First-principles data

| crystal | symmetry | case | functional | remark | result |
|---|---|---|---|---|---|
| cubic RuSi | Pm-3m | constant hydrostatic P = −2 GPa, tension ∥ [111], other σ_ij relaxed, σ and ε referenced to the state under P alone | r2SCAN | - | transverse strain along [1-10] at 1% tensile strain -0.4 %; transverse strain along [1-10] at 2.5% tensile strain -0.9 %; transverse strain along [1-10] at 5% tensile strain -1.6 % |
| cubic BaF2 | Fm-3m | cubic fluorite phase, [111] tensile loading, zero lateral and shear stresses | r2SCAN | - | strain perpendicular to both the pulling direction and [1-10] at 1% axial extension -0.3 %; strain perpendicular to both the pulling direction and [1-10] at 2.5% axial extension -0.8 %; strain perpendicular to both the pulling direction and [1-10] at 5% axial extension -1.4 %; strain perpendicular to both the pulling direction and [1-10] at 7.5% axial extension -2.0 %; strain perpendicular to both the pulling direction and [1-10] at 10% axial extension -2.6 %; strain perpendicular to both the pulling direction and [1-10] at 12.5% axial extension -3.0 % |
| CuPd | Pm-3m | in tension along [111], other stresses relaxed | r2SCAN | past the first instability in r2SCAN | transverse strain along [1-10] at 25% tensile strain -6.0 % |
| NiAl | Pm-3m | under a constant hydrostatic pressure of 8 GPa, in tension along [100], other stresses relaxed, stress and strain counted from the hydrostatic state | r2SCAN | past the first instability in r2SCAN | strain perpendicular to both the pulling direction and [010] at 37.5% axial extension -10.7 % |
| cubic Ag | Fm-3m | stretched along [100], otherwise unconstrained | r2SCAN | - | transverse strain along [010] at 1% tensile strain -0.4 %; transverse strain along [010] at 2.5% tensile strain -1.0 %; transverse strain along [010] at 5% tensile strain -1.9 %; transverse strain along [010] at 7.5% tensile strain -2.7 %; transverse strain along [010] at 10% tensile strain -3.3 % |
| cubic NbC | Fm-3m | stretched along [110], otherwise unconstrained | r2SCAN | past the first instability in r2SCAN | transverse strain along [001] at 10% tensile strain -1.6 %; transverse strain along [001] at 12.5% tensile strain -1.9 %; transverse strain along [001] at 15% tensile strain -2.4 %; transverse strain along [001] at 17.5% tensile strain -2.9 %; transverse strain along [001] at 20% tensile strain -3.3 %; transverse strain along [001] at 22.5% tensile strain -3.7 % |
| cubic PtAl2 | Fm-3m | CaF2 structure, [111] tensile test at a constant negative hydrostatic pressure of magnitude 2 GPa, other stresses relaxed, stress and strain zeroed at that pressure | r2SCAN | - | transverse strain along [1-10] at 1% tensile strain -0.3 %; transverse strain along [1-10] at 2.5% tensile strain -0.8 %; transverse strain along [1-10] at 5% tensile strain -1.7 %; transverse strain along [1-10] at 7.5% tensile strain -2.5 %; transverse strain along [1-10] at 10% tensile strain -3.3 %; transverse strain along [1-10] at 12.5% tensile strain -4.2 % |
| tetragonal TiAl | P4/mmm | L1_0 phase at a negative pressure of −2 GPa held constant, pulled along [001], all other stresses relaxed, stress and strain referred to the dilated cell | r2SCAN | past the first instability in r2SCAN | transverse strain along [100] at 20% tensile strain -4.2 %; transverse strain along [100] at 22.5% tensile strain -4.5 %; transverse strain along [100] at 25% tensile strain -4.6 %; transverse strain along [100] at 27.5% tensile strain -4.8 %; transverse strain along [100] at 30% tensile strain -4.9 %; transverse strain along [100] at 32.5% tensile strain -5.0 % |
| Ru | P63/mmc | ordered alloy with Ag substituting for 1 of 16 Ru atoms, neutral Ru15Ag supercell, space group P-6m2, uniaxial tension along [0001], all other stress components relaxed | r2SCAN | run without spin, though a magnetic state lies lower at the highest stress | strain perpendicular to both the pulling direction and [2-1-10] at 1% axial extension -0.2 %; strain perpendicular to both the pulling direction and [2-1-10] at 2.5% axial extension -0.6 %; strain perpendicular to both the pulling direction and [2-1-10] at 5% axial extension -1.0 %; strain perpendicular to both the pulling direction and [2-1-10] at 7.5% axial extension -1.5 %; strain perpendicular to both the pulling direction and [2-1-10] at 8.8% axial extension -1.7 %; strain perpendicular to both the pulling direction and [2-1-10] at 10% axial extension -1.9 % |
| W | Im-3m | ordered alloy with Mg substituting for 1 of 16 W atoms, neutral W15Mg supercell, space group Pm-3m, uniaxial tension along [100], transverse stresses relaxed | r2SCAN | - | transverse strain along [010] at 15% tensile strain -4.5 %; transverse strain along [010] at 17.5% tensile strain -5.4 %; transverse strain along [010] at 20% tensile strain -6.4 % |
| TiN | Fm-3m | ordered alloy with Si substituting for 1 of 8 Ti atoms, neutral Ti7SiN8 cell of symmetry Fm-3m, in tension along [100], other stresses relaxed | r2SCAN | - | transverse strain along [010] at 1% tensile strain -0.2 %; transverse strain along [010] at 2.5% tensile strain -0.4 %; transverse strain along [010] at 5% tensile strain -0.8 %; transverse strain along [010] at 7.5% tensile strain -1.2 %; transverse strain along [010] at 10% tensile strain -1.5 %; transverse strain along [010] at 12.5% tensile strain -1.8 % |
| InP | P63mc | wurtzite structure, in tension along [2-1-10], other stresses relaxed | r2SCAN | - | strain perpendicular to both the pulling direction and [0001] at 28.1% axial extension -15.3 % |
| VN | Fm-3m | in tension along [111], other stresses relaxed | r2SCAN | in r2SCAN the structure is unstable, or nearly so, even before it's strained | strain perpendicular to both the pulling direction and [1-10] at 15% axial extension -4.6 %; strain perpendicular to both the pulling direction and [1-10] at 17.5% axial extension -5.2 %; strain perpendicular to both the pulling direction and [1-10] at 20% axial extension -5.7 %; strain perpendicular to both the pulling direction and [1-10] at 22.5% axial extension -6.1 %; strain perpendicular to both the pulling direction and [1-10] at 25% axial extension -6.6 %; strain perpendicular to both the pulling direction and [1-10] at 27.5% axial extension -7.0 % |
| tetragonal VAl3 | I4/mmm | D0₂₂-type, tensile strain along [110] with all other stress components relaxed | r2SCAN | - | strain perpendicular to both the pulling direction and [001] at 1% axial extension -0.1 %; strain perpendicular to both the pulling direction and [001] at 2.5% axial extension -0.1 %; strain perpendicular to both the pulling direction and [001] at 5% axial extension -0.3 %; strain perpendicular to both the pulling direction and [001] at 7.5% axial extension -0.4 %; strain perpendicular to both the pulling direction and [001] at 10% axial extension -0.5 %; strain perpendicular to both the pulling direction and [001] at 12.5% axial extension -0.5 % |
| tetragonal SiO2 | P41212 | low cristobalite, [100] uniaxial tensile loading, transverse and shear stresses relaxed | r2SCAN | - | transverse strain along [010] at 17.5% tensile strain 0.9 %; transverse strain along [010] at 20% tensile strain 1.2 %; transverse strain along [010] at 22.5% tensile strain 1.5 %; transverse strain along [010] at 25% tensile strain 1.8 %; transverse strain along [010] at 27.5% tensile strain 2.2 %; transverse strain along [010] at 30% tensile strain 2.6 % |
| hexagonal TaN | P-62m | ε structure, uniaxial tensile stress in the [2-1-10] direction | r2SCAN | - | transverse strain along [0001] at 15% tensile strain -1.6 %; transverse strain along [0001] at 17.5% tensile strain -1.8 %; transverse strain along [0001] at 19% tensile strain -1.8 %; transverse strain along [0001] at 19.6% tensile strain -1.9 %; transverse strain along [0001] at 20% tensile strain -1.9 %; transverse strain along [0001] at 20.6% tensile strain -1.9 % |
| rhombohedral Sb2Te3 | R-3m | tetradymite structure, tensile strain along [2-1-10], remaining stress components zero | r2SCAN+rVV10 | - | transverse strain along [01-10] at 1% tensile strain -0.2 %; transverse strain along [01-10] at 2.5% tensile strain -0.6 %; transverse strain along [01-10] at 5% tensile strain -1.3 % |
| Ge | Fd-3m | ordered alloy with Al substituting for 1 of 16 Ge atoms, neutral Ge15Al supercell, space group F-43m, uniaxial tension along [111], all other stress components relaxed | r2SCAN | - | transverse strain along [1-10] at 15% tensile strain -1.8 %; transverse strain along [1-10] at 17.5% tensile strain -1.8 %; transverse strain along [1-10] at 18.6% tensile strain -2.0 %; transverse strain along [1-10] at 20% tensile strain -2.0 %; transverse strain along [1-10] at 22.5% tensile strain -2.4 % |
| cubic Al3Sc | Pm-3m | L1₂ structure, superimposed hydrostatic pressure of 8 GPa, [100] tension, other stresses relaxed, stress and strain relative to the pressurized cell | r2SCAN | past the first instability in r2SCAN | strain perpendicular to both the pulling direction and [010] at 17.5% axial extension -2.8 %; strain perpendicular to both the pulling direction and [010] at 20% axial extension -3.1 %; strain perpendicular to both the pulling direction and [010] at 22.5% axial extension -3.3 %; strain perpendicular to both the pulling direction and [010] at 25% axial extension -3.5 %; strain perpendicular to both the pulling direction and [010] at 27.5% axial extension -3.8 %; strain perpendicular to both the pulling direction and [010] at 30% axial extension -4.1 % |
| orthorhombic PtSi | Pnma | structure type MnP, lattice parameters b < a < c, [010] tensile test under uniaxial stress conditions | r2SCAN | in r2SCAN the structure is unstable, or nearly so, even before it's strained | transverse strain along [100] at 15% tensile strain -2.1 %; transverse strain along [100] at 16.2% tensile strain -2.1 %; transverse strain along [100] at 17.5% tensile strain -1.7 % |
| monoclinic Ga2O3 | C2/m | β-Ga₂O₃-type cell with a longest and b shortest, β = 104°, compressive strain applied along [001], otherwise stress-free | r2SCAN | - | transverse strain perpendicular to the loading direction and to [010] at 0.8% compressive strain 0.5 %; transverse strain perpendicular to the loading direction and to [010] at 2% compressive strain 1.4 %; transverse strain perpendicular to the loading direction and to [010] at 4% compressive strain 2.6 %; transverse strain perpendicular to the loading direction and to [010] at 6% compressive strain 3.8 %; transverse strain perpendicular to the loading direction and to [010] at 8% compressive strain 5.0 %; transverse strain perpendicular to the loading direction and to [010] at 10% compressive strain 6.3 % |
| AlN | P63mc | ordered alloy with Y on 1 of 4 Al sites, wurtzite structure, neutral Al3YN4 cell of symmetry P3m1, Y fills whole (0001) planes, in tension along [0001], other stresses relaxed | r2SCAN | the cell distorts with no load, and only one orientation of that was followed; a plane has slipped, so the cell is no longer wurtzite | strain perpendicular to both the pulling direction and [2-1-10] at 1% axial extension -0.2 %; strain perpendicular to both the pulling direction and [2-1-10] at 2.5% axial extension -0.4 %; strain perpendicular to both the pulling direction and [2-1-10] at 5% axial extension -0.8 %; strain perpendicular to both the pulling direction and [2-1-10] at 7.5% axial extension -1.1 %; strain perpendicular to both the pulling direction and [2-1-10] at 10% axial extension -1.2 %; strain perpendicular to both the pulling direction and [2-1-10] at 12.5% axial extension -1.3 % |
| monoclinic Ni3Sn4 | C2/m | Ni3Sn4-type structure, b < c < a setting, β = 105°, uniaxial tension along [001], all other stress components relaxed | r2SCAN | - | strain perpendicular to both the pulling direction and [010] at 11.2% axial extension -1.9 %; strain perpendicular to both the pulling direction and [010] at 12.5% axial extension -2.9 % |
| Mo | Im-3m | ordered alloy with As on 1 of 16 Mo sites, neutral Mo15As cell of symmetry Pm-3m, in tension along [100], other stresses relaxed | r2SCAN | - | transverse strain along [010] at 1% tensile strain -0.3 %; transverse strain along [010] at 2.5% tensile strain -0.7 %; transverse strain along [010] at 5% tensile strain -1.4 %; transverse strain along [010] at 7.5% tensile strain -2.1 %; transverse strain along [010] at 10% tensile strain -2.9 %; transverse strain along [010] at 12.5% tensile strain -3.7 % |